[LAK on r²SCAN geometries] amorphous InGaZnO_x (In/Ga/Zn molar ratio 3/1/2), O atom (bonded to 3 In and 1 Ga at 1.93 to 2.58 Å), defect-free, quenched sample 6 (remark: such values missed their lab check; a learned potential made the glass; the sign means little, as η is near 1): ¹⁷O C_Q = -2.47 MHz
[HSE06 on r²SCAN geometries] amorphous InGaZnO4 of low density (5.24 g/cm³), O atom (bonded to 1 In and 2 Ga; 3.03 Å from the defect) at interstitial H (charge +1; as a hydroxyl; nearest metals Ga at 2.4 Å, Zn at 2.5 Å, Ga at 2.7 Å, Ga at 3.4 Å and Zn at 3.5 Å) (remark: such values missed their lab check; a learned potential made the glass; the sign means little, as η is near 1): ¹⁷O C_Q = -3.58 MHz
[r2SCAN meta-GGA] amorphous In-Ga oxide (In:Ga = 1:1), O atom (bonded to 1 In and 2 Ga; 3.26 Å from the defect) at interstitial H (charge +1; as a hydroxyl; nearest metals Ga at 2.4 Å, In at 2.6 Å, Ga at 2.9 Å, In at 3.0 Å and In at 3.2 Å) (remark: such values missed their lab check; a learned potential made the glass): ¹⁷O C_Q = 3.92 MHz, asymmetry parameter η of the electric field gradient tensor = 0.61
[HSE06 on r²SCAN geometries] amorphous In-Ga-Zn oxide (In:Ga:Zn = 10:1:1), O atom (neighbours Zn at 1.94 Å (which has 4 O), Ga at 1.99 Å (5 O), In at 2.19 Å (6 O), In at 2.37 Å (6 O); 1.52 Å from the defect) at an O vacancy (charge +2; the missing O was bonded to 3 In and 1 Zn; nearest metals Zn at 2.1 Å, In at 2.2 Å, In at 2.3 Å, In at 2.3 Å and Ga at 3.4 Å) (remark: such values missed their lab check; a learned potential made the glass): ¹⁷O C_Q = -2.10 MHz, asymmetry parameter η of the electric field gradient tensor = 0.84
[HSE06 on r²SCAN geometries] amorphous InGaZnO_x (In/Ga/Zn molar ratio 1/2/1), O atom (bonded to 1 In and 2 Ga; 2.96 Å from the defect) at an O vacancy holding two H (charge 0; as two H on metals; the missing O was bonded to 1 In, 2 Ga and 1 Zn; nearest metals Zn at 1.9 Å, Ga at 2.0 Å, In at 2.2 Å, Ga at 3.0 Å and Ga at 3.2 Å) (remark: such values missed their lab check; a learned potential made the glass; includes a lasting rearrangement of the glass): ¹⁷O C_Q = 4.58 MHz
[r2SCAN meta-GGA] amorphous In-Ga-Zn oxide (In:Ga:Zn = 2:1:1), O atom (bonded to 1 In and 2 Ga; to 2 In and 2 Ga without the defect; 2.23 Å from the defect) at an O vacancy (charge +2; the missing O was bonded to 2 Ga and 1 Zn; nearest metals Zn at 2.0 Å, Ga at 2.2 Å, Ga at 2.3 Å, Ga at 2.5 Å and Ga at 3.3 Å) (remark: such values missed their lab check; a learned potential made the glass): ¹⁷O C_Q = 4.60 MHz, asymmetry parameter η of the electric field gradient tensor = 0.43
[LAK on r²SCAN geometries] amorphous InGaZnO_x (In/Ga/Zn molar ratio 3/2/1), O atom (of a hydroxyl; neighbours Ga at 1.85 Å (which has 4 O), Zn at 2.18 Å (5 O); H at 0.972 Å; 0.97 Å from the defect) at interstitial H (charge +1; as a hydroxyl; nearest metals Ga at 2.4 Å, Zn at 2.5 Å, Ga at 3.1 Å, In at 3.2 Å and Zn at 3.7 Å) (remark: such values missed their lab check; a learned potential made the glass; the sign means little, as η is near 1): ¹⁷O C_Q = -6.77 MHz, asymmetry parameter η of the electric field gradient tensor = 0.84
[r²SCAN with semicore states] amorphous InGaZnO_x (In/Ga/Zn molar ratio 4/2/3), O atom (bonded to 2 In and 1 Zn at 1.87 to 2.13 Å), defect-free, quenched sample 5 (remark: such values missed their lab check; a learned potential made the glass): ¹⁷O C_Q = 4.15 MHz
[LAK on r²SCAN geometries] amorphous In-Zn oxide (In:Zn = 1:3), O atom (bonded to 2 In and 2 Zn; 2.88 Å from the defect) at an O vacancy holding one H (charge +1; as H on metal; the missing O was bonded to 2 In and 2 Zn; nearest metals In at 2.1 Å, Zn at 2.2 Å, In at 2.5 Å, Zn at 2.7 Å and Zn at 2.7 Å) (remark: such values missed their lab check; a learned potential made the glass): ¹⁷O C_Q = 3.63 MHz
[HSE06 on r²SCAN geometries] amorphous ternary oxide containing indium and zinc in a mole ratio of 1 to 1, O atom (bonded to 3 In and 1 Zn; 3.87 Å from the defect) at interstitial H (charge -1; as a hydroxyl; nearest metals Zn at 2.4 Å, Zn at 2.5 Å, In at 2.5 Å, In at 2.6 Å and In at 2.7 Å) (remark: such values missed their lab check; a learned potential made the glass; it may ionize in a larger cell; metals trap two of the electrons, and in HSE06 such forms are almost never as stable as charge +1; includes a lasting rearrangement of the glass): ¹⁷O C_Q = 3.18 MHz
[LAK on r²SCAN geometries] amorphous InGaZnO_x (In/Ga/Zn molar ratio 1/3/2), O atom (bonded to 1 In, 1 Ga and 2 Zn at 1.82 to 2.32 Å), defect-free, quenched sample 4 (remark: such values missed their lab check; a learned potential made the glass; the sign means little, as η is near 1): ¹⁷O C_Q = 2.90 MHz
[HSE06 on r²SCAN geometries] am-In₂O₃, O atom (bonded to 3 In; to 4 In without the defect; 3.16 Å from the defect) at an O vacancy (charge +2; the missing O was bonded to 3 In; nearest metals In at 2.1 Å, In at 2.5 Å, In at 3.3 Å, In at 3.4 Å and In at 3.5 Å) (remark: such values missed their lab check; a learned potential made the glass; includes a lasting rearrangement of the glass): ¹⁷O C_Q = -3.05 MHz
[r2SCAN meta-GGA] amorphous InGaZnO_x (In/Ga/Zn molar ratio 1/3/6), O atom (bonded to 1 Ga and 2 Zn; 2.69 Å from the defect) at an O vacancy holding one H (charge -1; as H on metal; the missing O was bonded to 2 Ga and 2 Zn; nearest metals Ga at 1.3 Å, Zn at 1.8 Å, Zn at 2.0 Å, Zn at 3.1 Å and Ga at 3.6 Å) (remark: such values missed their lab check; a learned potential made the glass; metals trap two of the electrons, and in HSE06 such forms are almost never as stable as charge +1; includes a lasting rearrangement of the glass): ¹⁷O C_Q = 5.59 MHz, asymmetry parameter η of the electric field gradient tensor = 0.48
[r²SCAN with semicore states] amorphous InGaZnO_x (In/Ga/Zn molar ratio 2/3/1), O atom (bonded to 1 In, 1 Ga and 1 Zn at 1.80 to 2.32 Å), defect-free, quenched sample 1 (remark: such values missed their lab check; a learned potential made the glass): ¹⁷O C_Q = -4.77 MHz
[LAK on r²SCAN geometries] amorphous ternary oxide containing gallium and zinc in a mole ratio of 1 to 5, O atom (bonded to 1 Ga and 3 Zn; to 4 Zn without the defect; 2.51 Å from the defect) at an O vacancy holding one H (charge -1; as H on metal; the missing O was bonded to 4 Zn; nearest metals Zn at 1.8 Å, Zn at 1.8 Å, Zn at 2.2 Å, Zn at 2.7 Å and Zn at 3.3 Å) (remark: such values missed their lab check; a learned potential made the glass; metals trap two of the electrons, and in HSE06 such forms are almost never as stable as charge +1): ¹⁷O C_Q = -2.37 MHz
[HSE06 on r²SCAN geometries] amorphous In-Zn oxide (In:Zn = 5:1), O atom (bonded to 3 In and 1 Zn; 3.85 Å from the defect) at interstitial H (charge +1; as a hydroxyl; nearest metals In at 2.4 Å, In at 2.5 Å, In at 2.6 Å, In at 2.8 Å and In at 3.3 Å) (remark: such values missed their lab check; a learned potential made the glass): ¹⁷O C_Q = 2.47 MHz
[HSE06 on r²SCAN geometries] amorphous In-Ga-Zn oxide (In:Ga:Zn = 1:1:2), O atom (bonded to 2 In, 1 Ga and 1 Zn; 2.99 Å from the defect) at an O vacancy (charge 0; the missing O was bonded to 1 In, 1 Ga and 2 Zn; nearest metals Zn at 1.8 Å, Ga at 2.1 Å, In at 2.5 Å, Zn at 2.6 Å and Zn at 2.9 Å) (remark: such values missed their lab check; a learned potential made the glass): ¹⁷O C_Q = -2.86 MHz
[LAK on r²SCAN geometries] amorphous Ga-Zn oxide (Ga:Zn = 2:1), O atom (bonded to 2 Ga and 2 Zn; 2.65 Å from the defect) at interstitial H (charge -1; as H on metal; nearest metals Zn at 1.7 Å, Zn at 1.8 Å, Zn at 1.9 Å, Ga at 3.1 Å and Ga at 3.5 Å) (remark: such values missed their lab check; a learned potential made the glass; usually not the lowest form at this charge; includes a lasting rearrangement of the glass): ¹⁷O C_Q = -3.48 MHz
[r2SCAN meta-GGA] am-Ga₂O₃, O atom (bonded to 3 Ga; 3.19 Å from the defect) at an O vacancy holding one H (charge -1; as H on metal; the missing O was bonded to 3 Ga; nearest metals Ga at 1.6 Å, Ga at 1.9 Å, Ga at 2.4 Å, Ga at 3.2 Å and Ga at 3.5 Å) (remark: such values missed their lab check; a learned potential made the glass; metals trap two of the electrons, and in HSE06 such forms are almost never as stable as charge +1): ¹⁷O C_Q = 5.32 MHz, asymmetry parameter η of the electric field gradient tensor = 0.47
[HSE06 on r²SCAN geometries] amorphous In-Ga-Zn oxide (In:Ga:Zn = 1:4:1), O atom (bonded to 3 Ga at 1.85 to 1.94 Å), defect-free, quenched sample 2 (remark: such values missed their lab check; a learned potential made the glass): ¹⁷O C_Q = 5.80 MHz
[r²SCAN with semicore states] amorphous InGaZnO_x (In/Ga/Zn molar ratio 2/2/1), O atom (bonded to 2 In and 1 Ga at 1.84 to 2.13 Å), defect-free, quenched sample 7 (remark: such values missed their lab check; a learned potential made the glass): ¹⁷O C_Q = 5.99 MHz
[LAK on r²SCAN geometries] amorphous ternary oxide containing indium and zinc in a mole ratio of 2 to 1, O atom (bonded to 3 In and 1 Zn at 2.03 to 2.16 Å), defect-free, quenched sample 1 (remark: such values missed their lab check; a learned potential made the glass; the sign means little, as η is near 1): ¹⁷O C_Q = -2.81 MHz
[LAK on r²SCAN geometries] amorphous InGaZnO_x (In/Ga/Zn molar ratio 3/1/1), O atom (bonded to 4 In at 2.15 to 2.23 Å), defect-free, quenched sample 4 (remark: such values missed their lab check; a learned potential made the glass): ¹⁷O C_Q = 1.83 MHz